DFT results

Calculations on Co incorporated on the Ni sublattice (Co(Ni)) in rhombohedral PdNi (R-3m) (on 1 of 16 sublattice sites) with DFT-PBEsol yield a density of states within about 0.4 eV of the Fermi energy of 1.441 states/eV per atom, a spin polarisation of the electronic states near the Fermi level of -61.12 %, a total spin moment per cell of 18.11 Bohr magnetons and a largest atomic spin magnetic moment of 2.003 Bohr magnetons.
With DFT-r2SCAN, we obtain for Bi incorporated on the Pb sublattice (Bi(Pb)) in cubic PbGe (F-43m) (Bi doping level: 6.25%) a density of states within about 0.4 eV of the Fermi energy of 0.159 states/eV per atom.
With optB88-vdW, we obtain for Hg incorporated on the Ga sublattice (Hg(Ga)) in cubic Cr3Ga (Pm-3n) (Hg doping level: 12.5%) a density of states within about 0.4 eV of the Fermi energy of 0.778 states/eV per atom.
Calculations on a neutral Sb-on-As antisite defect (Sb(As)) (next to 1 Ga and 3 In) in rhombohedral InGa6As2Sb5 (R3m) (supercell of 42 atoms) with DFT-r2SCAN yield a density of states within about 0.4 eV of the Fermi energy of 0.039 states/eV per atom.
Calculations on a sheet of TiSe2 with GFN1-xTB (tight binding) yield a density of states within about 0.4 eV of the Fermi energy of 1.635 states/eV per atom.
With DFT-PBEsol, we obtain for C substituting for N (next to 6 Nb) in TaNb3N4 (Cm) (1 in 12) a density of states within about 0.4 eV of the Fermi energy of 0.256 states/eV per atom.
With DFT-r2SCAN, we obtain for Sn incorporated on the Nb sublattice (Sn(Nb)) (site 1 of 5) in monoclinic TaNb5N6 (Cm) (on 1 of 15 sublattice sites) a density of states within about 0.4 eV of the Fermi energy of 0.229 states/eV per atom.
With GFN1-xTB (tight binding), we obtain for a neutral H interstitial in Si3C (P3m1) (36-atom cell) a density of states within about 0.4 eV of the Fermi energy of 0.147 states/eV per atom.